Q: What does one-shot HSE06 on r2SCAN+rVV10 orbitals and geometries give for a free-standing (100) slab of polar orthorhombic (Pca21) ZrO2 with 6 cation layers (polar axis [001], HF-covered surfaces (1 HF/26 Å² each)) (remark: not checked against measurements; sensitive to the arrangement of H)?
A: The ΔIP vs. bare film (bulk VBM reference, mean of both surfaces) is 0.21 eV.

Q: What does one-shot HSE06 on r2SCAN+rVV10 orbitals and geometries give for the 6-cation-layer free-standing (10-10) slab of hexagonal wurtzite ZnO (P63mc) (2×1 lateral supercell (A = 34 Å²), top and bottom surfaces each carrying 3 HF) (remark: not checked against measurements; sensitive to the arrangement of H)?
A: The ΔIP vs. bare film (bulk VBM reference, mean of both surfaces) is 0.15 eV.

Q: What does one-shot HSE06 on r2SCAN+rVV10 orbitals and geometries give for a freestanding HfO2 membrane with (001) faces and 6 cation layers, derived from the monoclinic P21/c polymorph (HF adsorbed on both faces, 1 per 26 Å² on each) (remark: not checked against measurements; sensitive to the arrangement of H)?
A: The ΔIP vs. bare film (bulk VBM reference, mean of both surfaces) is 0.09 eV.

Task: estimate the one-shot HSE06 on r2SCAN+rVV10 orbitals and geometries result for a freestanding Hf0.5Zr0.5O2 membrane with (111) faces and 5 cation layers, derived from the monoclinic P21/c polymorph (alternating Hf and Zr planes, 3 NH3 adsorbed per 49 Å² cell on each surface) (remark: not checked against measurements; sensitive to the arrangement of H).
Answer: ΔIP vs. bare film (bulk VBM reference, mean of both surfaces) -2.49 eV